Simulation summary

| Formula | Method | Remark | Result |
|---|---|---|---|
| ZrNI on MoSi2N4 | r2SCAN+rVV10 with HSE06 band edges | - | conduction band offset ΔE$_c$ (positive if lower in MoSi$_2$N$_4$) -0.601 eV |
| PdS2 on WS2 | r2SCAN+rVV10 with HSE06 band edges | - | conduction band offset ΔE$_c$ (positive if lower in WS$_2$) -0.190 eV |
| MoTeSe on GaS | r2SCAN+rVV10 with HSE06 band edges | - | conduction band offset ΔE$_c$ (positive if lower in GaS) -0.643 eV |
| WSTe on MoS2 | r2SCAN+rVV10 with HSE06 band edges | - | conduction band offset ΔE$_c$ (positive if lower in MoS$_2$) 1.104 eV |
| MoSeS/SnSe$_2$ vdW heterojunction | r2SCAN+rVV10 with HSE06 band edges | - | conduction band offset ΔE$_c$ (positive if lower in SnSe$_2$) 0.713 eV |
| MoTeS/MoSe$_2$ vdW heterojunction | r2SCAN+rVV10 with HSE06 band edges | - | conduction band offset ΔE$_c$ (positive if lower in MoSe$_2$) -0.873 eV |
| HfSeS/Mo$_x$W$_{1-x}$Te$_2$ (x = 0.75) vdW heterojunction | r2SCAN+rVV10 with HSE06 band edges | - | conduction band offset ΔE$_c$ (positive if lower in Mo$_{0.75}$W$_{0.25}$Te$_2$) -0.980 eV |
| HfSSe on WSTe | r2SCAN+rVV10 with HSE06 band edges | unreliable, as it has next to no gap | conduction band offset ΔE$_c$ (positive if lower in WSTe) -1.488 eV |